PBE0-D3(BJ)/SMD//B3LYP-D4 predicts that the aqueous cleavage of the Si-Ge bond of SiH2(GeH3)-GeH3 (a cluster model of SiGe) by HF with H3O⁺ (3 further explicit waters, etchant at 1 mol/L, its parts already together, associative path) (remark: this method missed its lab check; the change with temperature is unreliable; ωB97M-V's barriers for Ge and SiGe are far above those from measured etch rates) has a log10(k_Eyring/s⁻¹) per bond at 80 °C with 1 mol/L pre-associated etchant of -9.3.

LC-ωPBE-D3(BJ)/SMD//B3LYP-D4 predicts that the aqueous cleavage of the Si-O bond of Si(CH3)2-O in the ring Si(CH3)2O(SiH2O)3 (a cluster model of a low-k organosilicate) by HF with H3O⁺ (3 additional explicit water molecules, 1 M preassociated etchant, direct pathway without adduct formation) (remark: this method missed its lab check; the change with temperature is unreliable) has a log10(k_Eyring/s⁻¹) per bond at 80 °C with 1 mol/L pre-associated etchant of -2.0.

r²SCAN-D4/SMD//B3LYP-D4 gives Si–N bond cleavage by aqueous H2PO4⁻ in the silicon nitride cluster model Si(OH)F2-NHSiH3 (1 M etchant, 3 more waters treated explicitly, associative channel) (remark: this method missed its lab check; the change with temperature is unreliable; ωB97M-V's Si-N barriers are far below those from measured etch rates) a common logarithm of the transition-state theory (TST) rate per bond per second in 1 molar etchant at 80 °C of 9.8 and a common logarithm of the transition-state theory (TST) rate per bond per second in 1 molar etchant at 160 °C of 8.5.

r²SCAN-D4/SMD//B3LYP-D4 gives Si–N bond scission by aqueous HF/H3PO4 in the SiN_x model cluster Si(NHSiH3)(OH)2-NHSiH3 (associative reaction path, 1 M etchant as a preformed complex, 3 added explicit waters) (remark: this method missed its lab check; the change with temperature is unreliable; ωB97M-V's Si-N barriers are far below those from measured etch rates) a log10(k_Eyring/s⁻¹) per bond at 80 °C with 1 mol/L pre-associated etchant of 6.6 and a log10(k_Eyring/s⁻¹) per bond at 160 °C with 1 mol/L pre-associated etchant of 5.7.

ωB97M-V/C-PCM//B3LYP-D4 gives aqueous-phase B–O bond breaking in the BF2-OSi(OH)3 borosilicate-glass cluster model by HF and HCl (associative reaction path, 1 M etchant as a preformed complex, 3 added explicit waters) (remark: this method missed its lab check; the change with temperature is unreliable; rough, as its top isn't a saddle) a log10(k_Eyring/s⁻¹) per bond at 80 °C with 1 mol/L pre-associated etchant of 5.0.

LC-ωPBE-D3(BJ)/SMD//B3LYP-D4 gives the oxidative attack of aqueous ClO⁻ on the Ge–Si bond of the Ge(OH)3–SiH3 cluster model of SiGe (3 additional explicit water molecules, 1 M etchant, stepwise oxidation) (remark: this method missed its lab check; the change with temperature is unreliable; only the oxidant's O transfer was searched, and its Cl transfer may be much faster; ωB97M-V's barriers for Ge and SiGe are far above those from measured etch rates) a common logarithm of the transition-state theory (TST) rate per bond per second in 1 molar etchant at 80 °C of 4.9.

PBE0-D3(BJ)/SMD//B3LYP-D4 gives aqueous Si-N acid hydrolysis of Si(NH2)3-NH2 (SiN cluster model) with H3O⁺ (1 additional explicit water molecule(s), etchant 1 mol/L, associative pathway) (remark: this method missed its lab check; the change with temperature is unreliable; with so few waters the barrier may be far off; ωB97M-V's Si-N barriers are far below those from measured etch rates) a common logarithm of the transition-state theory (TST) rate per bond per second in 1 molar etchant at 80 °C of 7.8 and a common logarithm of the transition-state theory (TST) rate per bond per second in 1 molar etchant at 160 °C of 9.0.

LC-ωPBE-D3(BJ)/SMD//B3LYP-D4 predicts that aqueous H2O2 oxidation, with NH3 participating, of the Ge–Si bond in a cluster mimicking SiGe (GeH(SiH3)(OH)-SiH3) (stepwise oxidation mechanism, with 3 additional explicit waters, etchant as a preformed complex at 1 M) (remark: this method missed its lab check; the change with temperature is unreliable; ωB97M-V's barriers for Ge and SiGe are far above those from measured etch rates) has a log10(k_Eyring/s⁻¹) per bond at 80 °C with 1 mol/L pre-associated etchant of -3.2.

LC-ωPBE-D3(BJ)/SMD//B3LYP-D4 gives the reaction of HCl with NbO(OH)2–ONbO(OH)2 (model compound for Nb2O5) that cleaves the Nb–O linkage in aqueous solution (explicit solvation by 3 extra waters, 1 molar etchant in preassociated form, bond from metal to entering group formed first) (remark: this method missed its lab check; the change with temperature is unreliable; the metal has fewer neighbors than in many solids, so may react far more easily than its film; the metal may hold too few waters; ωB97M-V's barriers on metals are below measured ones; forms with a further bridge, which can be much lower, were left out) a log10(k_Eyring/s⁻¹) per bond at 80 °C with 1 mol/L pre-associated etchant of 7.7.

ωB97M-V/C-PCM//B3LYP-D4 predicts that Si-O bond hydrolysis in SiF3-OPO(OH)2 (cluster model of phosphosilicate glass) in water with H3PO4 assistance (1 M etchant, 3 more waters treated explicitly, associative channel) (remark: this method missed its lab check; the change with temperature is unreliable) has a common logarithm of the transition-state theory (TST) rate per bond per second in 1 molar etchant at 80 °C of 4.2 and a common logarithm of the transition-state theory (TST) rate per bond per second in 1 molar etchant at 160 °C of 5.9.

r²SCAN-D4/SMD//B3LYP-D4 predicts that aqueous-phase scission of the tungsten–oxygen bond in WO2(OH)-OWO2OH (a molecular model for WO3) by H2O2 (whose oxygen–oxygen bond stays intact) (3 additional explicit waters, etchant concentration 1 mol/L, via initial coordination of the entering group to the metal) (remark: this method missed its lab check; the change with temperature is unreliable; the metal has fewer neighbors than in many solids, so may react far more easily than its film; the metal may hold too few waters; ωB97M-V's barriers on metals are below measured ones; forms with a further bridge, which can be much lower, were left out) has a common logarithm of the transition-state theory (TST) rate per bond per second in 1 molar etchant at 80 °C of 5.4.

ωB97M-V/C-PCM//B3LYP-D4 predicts that the aqueous cleavage of the Ge-Ge bond of GeH-Ge at a corner of a ten-atom cage cut from germanium and capped with H, as on a (111) face (a cluster model of germanium) by water (3 additional explicit water molecules, pure water, direct pathway without an adduct) (remark: this method missed its lab check; the change with temperature is unreliable; rough, as its top isn't a saddle; ωB97M-V's barriers for Ge and SiGe are far above those from measured etch rates) has a log10 of the pseudo-first-order Eyring rate constant per bond in s⁻¹ at 80 °C in pure water of -15.0 and a log10 of the pseudo-first-order Eyring rate constant per bond in s⁻¹ at 160 °C in pure water of -11.3.

ωB97M-V/C-PCM//B3LYP-D4 predicts that the aqueous cleavage of the Si-Si bond of SiH(NH2)2-SiH3 (a cluster model of silicon-rich nitride) by HF (1 M etchant, 3 more waters treated explicitly, associative channel) (remark: this method missed its lab check; the change with temperature is unreliable; probably overstates the barrier, as another protonated group would leave first) has a common logarithm of the transition-state theory (TST) rate per bond per second in 1 molar etchant at 80 °C of 4.4.

r²SCAN-D4/SMD//B3LYP-D4 predicts that Si-Si oxidation by ClO⁻(aq) at SiF2-Si (edge of H-passivated Si10 cage, Si(100) cluster model) (concerted oxidation with 3 additional explicit waters, etchant concentration 1 mol L⁻¹) (remark: this method missed its lab check; the change with temperature is unreliable; rough, as its top isn't a saddle; only the oxidant's O transfer was searched, and its Cl transfer may be much faster) has a common logarithm of the transition-state theory (TST) rate per bond per second in 1 molar etchant at 80 °C of 6.0.

LC-ωPBE-D3(BJ)/SMD//B3LYP-D4 predicts that the aqueous cleavage of the Si-O bond of SiF-O at a corner of the prism Si6O9, on the edge between its two triangles, whose other corners bear H (a cluster model of SiO2) by HF2⁻ (1 M etchant, 3 more waters treated explicitly, associative channel) (remark: this method missed its lab check; the change with temperature is unreliable) has a common logarithm of the transition-state theory (TST) rate per bond per second in 1 molar etchant at 80 °C of 4.8.

LC-ωPBE-D3(BJ)/SMD//B3LYP-D4 predicts that the aqueous oxidation of the Ge-Si bond of Ge(OH)-Si at a corner of a ten-atom cage cut from silicon and capped with H, as on a (111) face, with Si elsewhere (a cluster model of SiGe) by H2O2 (3 additional explicit water molecules, 1 M etchant, stepwise oxidation) (remark: this method missed its lab check; the change with temperature is unreliable; ωB97M-V's barriers for Ge and SiGe are far above those from measured etch rates) has a common logarithm of the transition-state theory (TST) rate per bond per second in 1 molar etchant at 80 °C of -6.6.

LC-ωPBE-D3(BJ)/SMD//B3LYP-D4 predicts that Si-Si bond breaking in SiHF-Si by HF/H3O⁺ in water, edge site, ten-atom Si cage with H termination, (100)-face cluster model (associative reaction path, 1 M etchant as a preformed complex, 3 added explicit waters) (remark: this method missed its lab check; the change with temperature is unreliable; B3LYP-D4 and ωB97M-V disagree, so the saddle may be misplaced) has a log10(k_Eyring/s⁻¹) per bond at 80 °C with 1 mol/L pre-associated etchant of -6.3.

r²SCAN-D4/SMD//B3LYP-D4 gives the aqueous etch step in which HF and H3O⁺ together break the Si-O bond of the Ti-silicate cluster SiF3-OTi(OH)3 (associative reaction path, 1 M etchant as a preformed complex, 3 added explicit waters) (remark: this method missed its lab check; the change with temperature is unreliable; the metal has fewer neighbors than in many solids, so may react far more easily than its film; the metal may hold too few waters; forms with a further bridge, which can be much lower, were left out) a log10(k_Eyring/s⁻¹) per bond at 80 °C with 1 mol/L pre-associated etchant of 6.4.

LC-ωPBE-D3(BJ)/SMD//B3LYP-D4 gives the reaction of HF with Si(OH)3–Ge(SiH3)3 (model compound for SiGe) that cleaves the Si–Ge linkage in aqueous solution (1 M etchant, 3 more waters treated explicitly, associative channel) (remark: this method missed its lab check; the change with temperature is unreliable; ωB97M-V's barriers for Ge and SiGe are far above those from measured etch rates) a common logarithm of the transition-state theory (TST) rate per bond per second in 1 molar etchant at 80 °C of 2.6.

PBE0-D3(BJ)/SMD//B3LYP-D4 gives the aqueous cleavage of the Si-H bond of Si(OSiH3)2(SiH3)-H (a cluster model of silicon's native oxide) by F⁻ with NH4⁺ (associative reaction path, 1 M etchant as a preformed complex, 3 added explicit waters) (remark: this method missed its lab check; the change with temperature is unreliable) a log10(k_Eyring/s⁻¹) per bond at 80 °C with 1 mol/L pre-associated etchant of 2.8.

r²SCAN-D4/SMD//B3LYP-D4 predicts that Si-C bond rupture in the SiF3-C6H5 model cluster by HF2⁻(aq), representing a pristine or plasma-processed low-k film (1 M etchant, 3 more waters treated explicitly, associative channel) (remark: this method missed its lab check; the change with temperature is unreliable) has a common logarithm of the transition-state theory (TST) rate per bond per second in 1 molar etchant at 80 °C of 2.6.

ωB97M-V/C-PCM//B3LYP-D4 gives the aqueous cleavage of the Si-O bond of Si(OH)3-OTi(OH)3 (a cluster model of a silicate of Ti) by OH⁻ (3 further explicit waters, etchant at 1 mol/L, associative path) (remark: this method missed its lab check; the change with temperature is unreliable; the metal has fewer neighbors than in many solids, so may react far more easily than its film; the metal may hold too few waters; forms with a further bridge, which can be much lower, were left out) a common logarithm of the transition-state theory (TST) rate per bond per second in 1 molar etchant at 80 °C of 2.9.

DLPNO-CCSD(T)/CBS//B3LYP-D4 plus ωB97M-V/SMD solvation predicts that HF2⁻ attack on a SiF3-OSiH3 cluster representing SiO2 with Si–O bond rupture in aqueous medium (1 M etchant, 2 more waters treated explicitly, associative channel) (remark: this method missed its lab check; the change with temperature is unreliable; rough, as its top isn't a saddle) has a common logarithm of the transition-state theory (TST) rate per bond per second in 1 molar etchant at 80 °C of 7.2.

r²SCAN-D4/SMD//B3LYP-D4 gives the aqueous cleavage of the Ge-O bond of Ge(OH)3-OGe(OH)3 (a cluster model of GeO2) by acid hydrolysis with H3O⁺ (6 further explicit waters, etchant at 1 mol/L, associative path) (remark: this method missed its lab check; the change with temperature is unreliable; probably too high, as the hydronium must stay beside the bond) a common logarithm of the transition-state theory (TST) rate per bond per second in 1 molar etchant at 80 °C of 5.8 and a common logarithm of the transition-state theory (TST) rate per bond per second in 1 molar etchant at 160 °C of 4.8.

ωB97M-V/SMD//B3LYP-D4 gives the aqueous oxidation of the Ge-Ge bond of Ge(GeH3)2(OH)-GeH3 (a cluster model of germanium) by peracetic acid (3 further explicit waters, etchant at 1 mol/L, one-step oxidation) (remark: this method missed its lab check; the change with temperature is unreliable; ωB97M-V's barriers for Ge and SiGe are far above those from measured etch rates) a common logarithm of the transition-state theory (TST) rate per bond per second in 1 molar etchant at 80 °C of -6.4.

PBE0-D3(BJ)/SMD//B3LYP-D4 gives the aqueous etch step in which F⁻ breaks the Si-O bond of Si(OH)3-OH (1 additional explicit water molecule(s), etchant 1 mol/L, associative pathway) (remark: this method missed its lab check; the change with temperature is unreliable; with so few waters the barrier may be far off) a common logarithm of the transition-state theory (TST) rate per bond per second in 1 molar etchant at 80 °C of 3.6.

LC-ωPBE-D3(BJ)/SMD//B3LYP-D4 predicts that Ge-H bond oxidation by H2SO5 in water (SiGe cluster model Ge(SiH3)3-H) (one-step oxidation mechanism, with 3 additional explicit waters, etchant as a preformed complex at 1 M) (remark: this method missed its lab check; the change with temperature is unreliable; B3LYP-D4 and ωB97M-V disagree, so the saddle may be misplaced; ωB97M-V's barriers for Ge and SiGe are far above those from measured etch rates) has a log10(k_Eyring/s⁻¹) per bond at 80 °C with 1 mol/L pre-associated etchant of -9.0 and a log10(k_Eyring/s⁻¹) per bond at 130 °C with 1 mol/L pre-associated etchant of -7.3.

LC-ωPBE-D3(BJ)/SMD//B3LYP-D4 gives the Ge–H bond of Ge(GeH3)3–H, a germanium cluster model, cleaved by OH⁻ with N(CH3)4⁺ in water (3 additional explicit water molecules, 1 M preassociated etchant, direct pathway without adduct formation) (remark: this method missed its lab check; the change with temperature is unreliable; ωB97M-V's barriers for Ge and SiGe are far above those from measured etch rates) a log10(k_Eyring/s⁻¹) per bond at 80 °C with 1 mol/L pre-associated etchant of -6.1.

r²SCAN-D4/SMD//B3LYP-D4 predicts that the aqueous cleavage of the Si-Ge bond of SiH2(GeH3)-GeH3 (a cluster model of SiGe) by water (4 further explicit waters, in pure water, direct path with no adduct) (remark: this method missed its lab check; the change with temperature is unreliable; ωB97M-V's barriers for Ge and SiGe are far above those from measured etch rates) has a log10 of the pseudo-first-order Eyring rate constant per bond in s⁻¹ at 80 °C in pure water of -5.8 and a log10 of the pseudo-first-order Eyring rate constant per bond in s⁻¹ at 160 °C in pure water of -4.1.

r²SCAN-D4/SMD//B3LYP-D4 predicts that HF-induced splitting of Si(GeH3)2(OH)-GeH3 (SiGe model cluster) at its Si–Ge bond with H3O⁺ as co-reactant under aqueous conditions (associative reaction path, 1 M etchant as a preformed complex, 3 added explicit waters) (remark: this method missed its lab check; the change with temperature is unreliable; ωB97M-V's barriers for Ge and SiGe are far above those from measured etch rates) has a log10(k_Eyring/s⁻¹) per bond at 80 °C with 1 mol/L pre-associated etchant of -5.0.

PBE0-D3(BJ)/SMD//B3LYP-D4 predicts that the aqueous oxidation of the Si-B bond of SiH2(OH)-BH3⁻ (a cluster model of boron-doped silicon) by peracetic acid with HF (one-step oxidation mechanism, with 3 additional explicit waters, etchant as a preformed complex at 1 M) (remark: this method missed its lab check; the change with temperature is unreliable; another of the molecules may react from a side branch more easily) has a log10(k_Eyring/s⁻¹) per bond at 80 °C with 1 mol/L pre-associated etchant of -0.5.

r²SCAN-D4/SMD//B3LYP-D4 gives the aqueous cleavage of the Si-N bond of SiCl(OH)2-NHSiH3 (a cluster model of nitride with leftover Cl) by H2PO4⁻ (1 M etchant, 3 more waters treated explicitly, associative channel) (remark: this method missed its lab check; the change with temperature is unreliable; ωB97M-V's Si-N barriers are far below those from measured etch rates) a common logarithm of the transition-state theory (TST) rate per bond per second in 1 molar etchant at 80 °C of 8.6 and a common logarithm of the transition-state theory (TST) rate per bond per second in 1 molar etchant at 160 °C of 7.4.